Computed values

1. decomposition of surface-bound CH2C to surface-bound CHC and H on Rh(111) with 6.0 coadsorbed CO per nm², cell cross-section 1.01 nm^2: rev-vdW-DF2 (remark: this method missed its lab check on clean surfaces' barriers) forward barrier Ea,fwd, referenced to the adsorbed reactant 1.35 eV, reverse barrier referenced to the products adsorbed separately 0.76 eV, transition-state energy relative to that on the clean surface, both referenced to the gas phase 0.14 eV
2. the reaction CHNH* → HCN* + H* on Ru(0001): rev-vdW-DF2 (remark: this method missed its lab check) forward barrier Ea,fwd, referenced to the adsorbed reactant 1.26 eV
3. SiBrCH3(ads) → CH3(ads) + SiBr(ads) on C49-TiSi2(021) (Si termination, a < c < b): RPBE//rev-vdW-DF2 forward barrier Ea,fwd, referenced to the adsorbed reactant 1.38 eV
4. scission of CH2CC* into CHCC* and H* on the (100) face of the δ phase of Ni2Si terminated by Ni (axes b < a < c): r2SCAN+rVV10//rev-vdW-DF2 (remark: the same calculation in rev-vdW-DF2 missed its lab check) forward barrier Ea,fwd, referenced to the adsorbed reactant 0.99 eV
5. the reaction TaCl* → Ta* + Cl* on Al-terminated Al3Ta(110): RPBE//rev-vdW-DF2 forward barrier Ea,fwd, referenced to the adsorbed reactant 1.05 eV
6. CNH2* → NH2* + C* on Si-terminated NiSi2(111): RPBE//rev-vdW-DF2 forward barrier Ea,fwd, referenced to the adsorbed reactant 1.04 eV
7. BH2N(CH3)2* dissociation into N(CH3)2* and BH2* on W(110): r2SCAN+rVV10//rev-vdW-DF2 (remark: the same calculation in rev-vdW-DF2 missed its lab check; the barrier may be too low, as DFT didn't follow the whole path) forward barrier Ea,fwd, referenced to the adsorbed reactant 1.18 eV, transition-state energy relative to the gas-phase reactant -1.95 eV
8. reaction dmap* → CH3N(CH3)CH2C(CH3)O* + H* on Ni(111), dmap: 1-dimethylamino-2-propoxide: rev-vdW-DF2 (remark: this method missed its lab check) forward barrier Ea,fwd, referenced to the adsorbed reactant 0.87 eV
9. step Al(N(CH3)2)L* → AlL* + N(CH3)2* (L = N,N'-dimethylacetamidinate) on Al/Ir-terminated IrAl(110), Me-amd: N,N'-dimethylacetamidinate: rev-vdW-DF2 (remark: this method missed its lab check) forward barrier Ea,fwd, referenced to the adsorbed reactant 0.98 eV
10. reaction OH* → H* + O* on Si-terminated tetragonal MoSi2(112) precovered with 7.3 O per nm², cell cross-section 1.24 nm^2: r2SCAN+rVV10//rev-vdW-DF2 (remark: the same calculation in rev-vdW-DF2 missed its lab check on clean surfaces' barriers; the surface itself rearranges; the layer rearranges into a lower form than its reference; the layer has a lower arrangement that the search missed; counts from the reactant's rearranged layer; may include a further rebuilding of the surface) forward barrier Ea,fwd, referenced to the adsorbed reactant 0.58 eV, reverse barrier referenced to the products adsorbed separately 1.77 eV
11. reaction Al(CH3CH(CH2)CH3)(dmap)* → Al(CH3CH(CH2)CH3)* + dmap* on Al-terminated θ-CuAl2(001), dmap: 1-dimethylamino-2-propoxide: RPBE//rev-vdW-DF2 (remark: DFT didn't follow the whole path) forward barrier Ea,fwd, referenced to the adsorbed reactant 0.91 eV
12. the reaction MoOF4* → MoOF3* + F* on Mo(111): rev-vdW-DF2 (remark: this method missed its lab check; it probably has a faster way to split) forward barrier Ea,fwd, referenced to the adsorbed reactant 0.07 eV, transition-state energy relative to the gas-phase reactant -4.60 eV